Computed values

Crystal & Symmetry & System & Method & Result \\
\hline
rhombohedral Li2Sb2O3Te3 & R3, no. 146 & -3% axial strain along [0001] at fixed cross-section & PBEsol & N(E) within ~0.2 eV of EF 0.093 states/eV per atom; energy difference ΔE with respect to the unstrained lattice 5.107 meV atom⁻¹; uniaxial stress σ (positive in tension) -2.527 GPa \\
trigonal barium hafnium sulfide (BaHfS3) & P3m1, no. 156 & - & MACE-MPA-0 (machine-learned potential) & E_f -1.51 eV atom⁻¹ \\
orthorhombic Cr2GeO4F2 & Pnma, no. 62 & using the V2GeO4F2 cell parameters & r²SCAN & conduction-band effective mass 1.46 mₑ \\
MnPbF6 & P4/mmm & on the lattice of HgPbF6 & PBE+D3(BJ) & net spin moment 0.46 μB/atom \\